Calculated properties

- monoclinic ordered In0.125Al0.875N [Cm], Pt_i defect, atomically ordered alloy: r2SCAN with HSE06 band edges (remark: a lower state may be missing) E_ZPL (electron capture, initial charge +1) 3.03 eV, relaxation energy for electron capture in charge state +1 1.01 eV, mean phonon energy of the q → q − 1 electron-capture transition with q = +1 57 meV, classical NMP barrier (e⁻ capture, initial charge state +1) 1.01 eV, photoluminescence linewidth at 300 K for recombination of a conduction-band electron with the defect in charge state +1 0.63 eV
- As2Se3 [C2/m], vanadium (V, which isn't a vacancy) on As's site, on the 4i site with 6 Se neighbours at a mean 2.68 Å: HSE06 (remark: this method missed its lab check on levels) ZPL energy for hole capture by the -1 charge state 0.74 eV, reorganisation energy λ for hole capture by a centre of charge -1 0.22 eV, mean phonon energy ħω for hole capture at q = -1 22 meV, Huang–Rhys factor (lower bound) for hole capture in the -1 charge state 10.1, classical barrier ΔE_b for non-radiative hole capture in the -1 charge state 0.31 eV, peak emission energy E_em for hole capture at charge -1 (if radiative) 0.52 eV